r2SCAN+rVV10 gives the RbF (100)/SrTiO3 (100) interface, coincidence cell 2 a separation work of 0.579 J m-2, a minimum distance across the interface d_min of 1.97 angstrom and a dipole potential step across the interface of -2.26 eV.

r2SCAN+rVV10 predicts that Fm-3m Al(111) on P63/mmc Lu(0001) has a separation work of 2.75 J m-2, a minimum distance across the interface d_min of 2.81 angstrom and a contact potential of 0.489 eV.

r2SCAN+rVV10 predicts that the MgS (100)/LiF (100) interface, coincidence cell 2 has a separation work of 0.313 J m-2, a minimum distance across the interface d_min of 2.12 angstrom and a dipole potential step across the interface of 1.34 eV.

r2SCAN+rVV10 predicts that the YB4 (100)/PtTe (0001) interface has a separation work of 1.69 J m-2, a minimum distance across the interface d_min of 2.22 angstrom and a contact potential of -0.923 eV.

r2SCAN+rVV10 predicts that the NdTe (100)/Ir (111) interface has a separation work of 2.69 J m-2, a minimum distance across the interface d_min of 2.71 angstrom and a contact potential of -2.68 eV.

r2SCAN+rVV10 gives Sn-terminated Ti2SnC (0001) covered by Tl (0001) an ideal work of separation (W_sep) of 1.06 J m-2, a work of adhesion (limited to the metal's work of cohesion) of 0.938 J m-2, a contact angle θ of 0 degrees and an interfacial distance of 2.92 angstrom.

r2SCAN+rVV10 predicts that the AlInP2 (001) [zincblende (100)]/CaTe (100) interface has a separation work of 0.505 J m-2, a minimum distance across the interface d_min of 2.87 angstrom and a dipole potential step across the interface of 0.587 eV.

r2SCAN+rVV10 gives Pm-3m LaMg(100) on I4/mmm Ba4As2O(001) (remark: this method failed a lab check: work of separation) a separation work of 0.830 J m-2.